| formula | space group | case | functional | result |
|---|---|---|---|---|
| ZrLiSi | P-6m2 | - | HSE | mean density of states in a window of roughly ±0.2 eV centred on EF 0.428 states/eV per atom; mean magnitude of the group velocity on the Fermi surface 3.671 10⁵ m/s; Hill shear modulus 82.25 GPa; Young's modulus (Voigt–Reuss–Hill average) 196.4 GPa; C11 212.4 GPa; C12 37.56 GPa |
| intermetallic Ti2W2Ru | I4/mmm, No. 139 | - | mBEEF | mean density of states in a window of roughly ±0.2 eV centred on EF 0.534 states/eV per atom |
| NbW2CN2 | Amm2 | - | BLYP | mean density of states in a window of roughly ±0.2 eV centred on EF 0.344 states/eV per atom |
| intermetallic RhIrCu4 | P4/mmm, No. 123 | - | optB86b-vdW | mean density of states in a window of roughly ±0.2 eV centred on EF 0.995 states/eV per atom |
| Sc2HfSe4 (scandium hafnium selenide) | Cmmm, No. 65 | - | r²SCAN | mean density of states in a window of roughly ±0.2 eV centred on EF 0.480 states/eV per atom |
| intermetallic BaCu2Al3 | P6/mmm, No. 191 | - | BLYP | mean density of states in a window of roughly ±0.2 eV centred on EF 0.417 states/eV per atom |
| Hf4AlC2Te | P-6m2 | - | r²SCAN | mean density of states in a window of roughly ±0.2 eV centred on EF 0.187 states/eV per atom |
| MgCuZnCdSe4 | I-4 | at 4 GPa | GGA-PBEsol | mean density of states in a window of roughly ±0.2 eV centred on EF 0.576 states/eV per atom |
| intermetallic CaCuAl | P4/nmm, No. 129 | at the lattice parameters of CaPtAl | r2SCAN+SOC | mean density of states in a window of roughly ±0.2 eV centred on EF 0.479 states/eV per atom |
| NiSnSb (nickel tin antimonide) | R-3m, No. 166 | - | HSE | mean density of states in a window of roughly ±0.2 eV centred on EF 0.413 states/eV per atom |
| intermetallic AgAl5 | P-3m1, No. 164 | - | r2SCAN+SOC | mean density of states in a window of roughly ±0.2 eV centred on EF 0.361 states/eV per atom |
| Sc6Al2O | Fm-3m | - | HSEsol | mean density of states in a window of roughly ±0.2 eV centred on EF 0.811 states/eV per atom |
| ReMo2Se2Te4 | P-6m2, No. 187 | - | r²SCAN | mean density of states in a window of roughly ±0.2 eV centred on EF 0.226 states/eV per atom |
| Nb3NiMo4 | P4/mmm | - | rMS-RPBEl | mean density of states in a window of roughly ±0.2 eV centred on EF 0.748 states/eV per atom |
| Cr3Si-type Nb3Si | - | +1% axial strain along [110] at fixed cross-section | r²SCAN | mean density of states in a window of roughly ±0.2 eV centred on EF 1.304 states/eV per atom; strain-induced change in total energy 1.479 meV atom⁻¹; σ (uniaxial, tension positive) 2.747 GPa |
| intermetallic Hf2RhAu3 | P4mm, No. 99 | - | HISS | mean density of states in a window of roughly ±0.2 eV centred on EF 0.324 states/eV per atom |